Crystal	System	Method	Remark	Result
bare (100) face of TiN	reaction Si2Cl6 → Si(SiCl3)Cl2* + Cl* at a full inhibitor layer of aniline (bound by aniline → C6H6N* + ½ H2; 4.5 per nm²), cell footprint 1.78 nm², gas pressure set to 10 Pa	transition-state theory on optB88-vdW//r²SCAN+rVV10	not checked against measurements; from a constrained structure, not a true saddle; its electronic state is in doubt; the top may be a constrained point on the way into the layer; with estimated vibrations	log10 of the rate constant of the reaction from the adsorbed state in s⁻¹ (400 °C) -2.9
clean (111) facet of Cu	reaction Ru(tmm)(CO)3 → Ru(tmm)(CO)2* + CO* (Ru(tmm)(CO)3 = tricarbonyl(trimethylenemethane)ruthenium) at a full inhibitor layer of isopropanol (bound by iPrOH → C3H7O* + ½ H2; 3.4 per nm²), 1.48 nm² of surface per supercell	rev-vdW-DF2//r²SCAN+rVV10	not checked against measurements; the inhibitors move aside, over an unknown barrier; the top may be a constrained point on the way into the layer	transition-state energy (relative to the separated reactants) 1.05 eV; shift of the transition-state energy by the inhibitor (inhibited less uninhibited surface, each at its best site) 1.10 eV
clean (0001) facet of Ru	reaction Al(iBu)3 → Al(iBu)2* + iBu* (Al(iBu)3 = triisobutylaluminium) at a full inhibitor layer of aniline (bound by aniline → C6H6N* + ½ H2; 1.9 per nm²), 1.57 nm² of surface per supercell	rev-vdW-DF2//r²SCAN+rVV10	not checked against measurements	reaction energy (from the separated reactants to the adsorbed products) -0.87 eV
clean (110) facet of W	reaction C8H18O3P* → C8H18O2P* + O* at a full inhibitor layer of octylphosphonic acid (bound by OctPO3H2 → PC8H18O3* + ½ H2; 5.4 per nm²), 1.48 nm² of surface per supercell	transition-state theory on rev-vdW-DF2//r²SCAN+rVV10	r2SCAN+rVV10 missed its lab check on layers' densities and losses; an unconfirmed saddle; the products may lie far above their lowest places; the saddle covers only part of the step; with estimated vibrations	log10 of the reverse rate constant in s⁻¹ (250 °C) 2.1